DFT results

a-SiO2 (4.1 OH/nm²), bis(2,4-dimethylpentadienyl)ruthenium adsorbed on a full inhibitor layer of (dimethylamino)trimethylsilane (bound by SiMe3(NMe2) + H* → SiC3H9* + C2H7N; 2.8 per nm²), 1.45 nm² cell | transition-state theory on HSE06-D3(BJ)//r2SCAN+rVV10 (remark: not checked against measurements; one patch of a glass that a learned potential made; the slab has a lower form; with estimated vibrations) | log10 of the rate constant of molecular desorption in s⁻¹ (150 °C) 12.6
amorphous In-Ga-O with In:Ga = 2:1, O atom (bonded to 4 In; 3.80 Å from the defect) at interstitial H (charge -1; as a hydroxyl; nearest metals Ga at 2.4 Å, In at 2.6 Å, In at 2.6 Å, Ga at 2.8 Å and In at 2.9 Å) | r²SCAN (remark: not checked against measurements; a learned potential made the glass; metals trap two of the electrons, and in HSE06 such forms are almost never as stable as charge +1; without the cell's charged background, about 0.2 eV higher per unit of positive charge; with the core hole its sign may differ) | initial-state O 1s binding-energy shift (relative to its element's mean in the defect-free film) -0.04 eV | initial-state O 1s binding-energy shift (relative to the same atom without the defect) 0.03 eV